According to r2SCAN+rVV10, a top Mg atom (originally bonded to 5 F) carrying 2 I (the surface has 2 F fewer) on MgF2(110) (in-plane supercell area: 1.58 nm2) (remark: a state may be metastable) has a Bader net atomic charge (NAC) of Mg of 1.77 e, a total Bader charge on the ligands of -1.55 e, a Mg atom outward displacement of 0.12 Å, a minimum bond length of the Mg atom to the surface of 1.92 Å and a number of surface bonds retained by the Mg atom of 4.